Computed values

| crystal | space group | case | theory | remark | result |
|---|---|---|---|---|---|
| wurtzite GaN | P63mc | Al on Ga's site next to interstitial F, charge 0, spin 1/2, about Cs symmetry, nucleus: Ga with 4 N at 1.94 to 1.95 Å, 1.94 Å from the atom with the most spin, mean of 2 alike | DD-PBE0 on HSE06 geometries | this charge is never the stable one | ⁶⁹Ga nuclear quadrupole coupling eQV_zz/h 18.3 MHz; net unpaired spin inside the atomic Voronoi polyhedron -0.005 electrons |
| β-Ga2O3 | C2/m, monoclinic | F substituting for O adjacent to Fe substituting for Ga, charge 0, spin 2, on the O site with 3 Ga at a mean 1.91 Å and the Ga site with 6 O at a mean 2.00 Å, about C1 symmetry, nucleus: Ga with 4 O at 1.81 to 1.86 Å, 3.37 Å from the atom with the most spin | HSE06 | - | ⁶⁹Ga nuclear quadrupole coupling eQV_zz/h 17.6 MHz; nuclear quadrupole coupling asymmetry η 0.45; net unpaired spin inside the atomic Voronoi polyhedron 0.005 electrons; l = 0 projected spin population in the atom's PAW sphere 0.002 electrons; net p-electron spin within the atom's projector augmented-wave sphere 0.003 electrons; integrated d spin density inside the atomic PAW sphere 0.001 electrons |